First-principles data

crystal & space group & theory & result \\
\hline
Ta3V6MnSi2 & P3m1 & DFT (r2SCAN) & maximum local magnetic moment 3.46 μB; μ0M 0.00 T; spin polarization ratio at the Fermi energy (absolute value) 0.00 %; energy advantage of parallel spin alignment over the best alternative arrangement -36 meV per magnetic atom \\
FeGe₂(112) surface & I4/mcm, #140 & DFT (PBEsol) & vacuum work function 4.5 eV \\
YCu3Ru4O12 & Im-3 & r2SCAN+U & volume per atom 10 Å³/atom \\
IrVO₄ & I4₁md, #109 & DFT (r2SCAN) & μ0M 0.00 T \\